Simulation summary

LAK with a full core hole on r2SCAN geometries run on low-density a-InGaZnO4 model with ρ = 5.53 g·cm⁻³, O atom (neighbours Zn at 1.88 Å (which has 3 O), Ga at 1.89 Å (4 O), Zn at 2.07 Å (4 O), Zn at 2.09 Å (4 O); 2.21 Å from the defect) at an O vacancy (charge +2; the missing O was bonded to 2 Ga and 3 Zn; nearest metals Zn at 2.1 Å, Ga at 2.2 Å, Zn at 2.4 Å, Zn at 2.4 Å and Ga at 2.8 Å), 1 eV broadening, energy scale calibrated to ZnO's measured peak (remark: such values missed their lab check; a learned potential made the glass; includes a lasting rearrangement of the glass) finished: oxygen K-edge photoabsorption onset (defined by σ reaching 0.25 Mb) = 532.66 eV, O K-edge absorption centroid position in the 528–548 eV window = 538.54 eV, position of the 1st of 2 absorption peaks at the O K edge = 534.8 eV, position of the 2nd of 2 oxygen K-edge absorption peaks = 541.8 eV